First-principles data

| crystal | system | method | remark | shortest C-Si distance from the solute [Å] | shortest C-Ni distance from the solute [Å] | q_Bader of the C solute [e] | carbon solute atomic volume from Voronoi analysis [Å3] |
|---|---|---|---|---|---|---|---|
| interstitial C at the coincidence interface of Si-terminated NiSi2(111) with O-terminated α-quartz SiO2(0001) | solute at its lowest-energy site, one per 0.88 nm², with SiO₂ strained 2.4% and 2.4% to fit a 7:4 surface-cell match at 19.1° rotation | r2SCAN | an idealized interface, with no sites tried inside the SiO2; the partner has distorted | 1.78 | 2.05 | -2.48 | 13.9 |